VTiZr₂As₂ in Immm / SCAN+rVV10 (remark: doubtful) / energy of mixing from ZrTiAs and ZrVAs in the I4/mmm structure -18.09 meV/atom